Y2Ga2Se (space group C2/m) by DFT-LDA => density of electronic states g(E) within roughly 0.4 eV on either side of the Fermi level 0.242 states/eV per atom
Zr6NiGa2 (space group P-62m), neutral v(Zr) (14-fold site), 27-atom simulation cell by DFT (PBEsol) => density of electronic states g(E) within roughly 0.4 eV on either side of the Fermi level 1.070 states/eV per atom
MgV4AlC2 (space group P-6m2), Ge(Al), on 1 of 4 sublattice sites by DFT (PBEsol) => density of electronic states g(E) within roughly 0.4 eV on either side of the Fermi level 0.636 states/eV per atom
Y2CrFe (space group R3m), vanadium on the chromium site, on 1 of 7 sublattice sites by r2SCAN+rVV10 => density of electronic states g(E) within roughly 0.4 eV on either side of the Fermi level 1.083 states/eV per atom
Bi5S8 (space group F-43m), neutral Bi vacancy (6-fold site), 26-atom cell by DFT (PBEsol) => density of electronic states g(E) within roughly 0.4 eV on either side of the Fermi level 0.630 states/eV per atom
MgLa2Ni4Sb3 (space group P-4m2), neutral v(Sb) (4-fold site), 30-atom simulation cell by DFT-LDA => density of electronic states g(E) within roughly 0.4 eV on either side of the Fermi level 0.742 states/eV per atom
Hf4Ni3P8 (space group P-4m2), Zr(Hf) (10-fold site), x_Zr = 25% by DFT (PBEsol) => density of electronic states g(E) within roughly 0.4 eV on either side of the Fermi level 0.403 states/eV per atom
Bi2O2Te (space group I4/mmm), Rh(Bi), on 1 of 10 sublattice sites by DFT (PBEsol) => density of electronic states g(E) within roughly 0.4 eV on either side of the Fermi level 0.466 states/eV per atom, spin polarisation of the electronic states near the Fermi level -11.62 %, total magnetization of the cell 1.198 Bohr magnetons, largest on-site spin moment 0.518 Bohr magnetons